DFT results

Compound & Symmetry & Functional & Remark & r2SCAN NH₃* dissociation barrier [eV] & r2SCAN TS energy for NH₃ dissociation relative to the gas-phase molecule and clean surface [eV] & E_ads(dissociated NH₃, adjacent fragments, r2SCAN) [eV] \\
\hline
ThCuGeP (102) surface & P4/nmm & r²SCAN & on (102), nearest to Ge and Th & 0.32 & -0.74 & -2.13 \\